formula  case  theory  remark  reaction energy of the ligand's uptake [eV]
bare monoclinic ZrO2(-111)  reaction Zr(Me2amd)2* + H(Me2amd)(g) → Zr(Me2amd)3* + H* (on O) (Me2amd = N,N'-dimethylacetamidinate) at a top Zr atom (originally bonded to 6 O), 1.33 nm² cell  ωB97M-V//r²SCAN+rVV10  not checked against measurements; a state may be metastable; crowded by its periodic images; the last uptake includes an O atom's return to its site  -0.57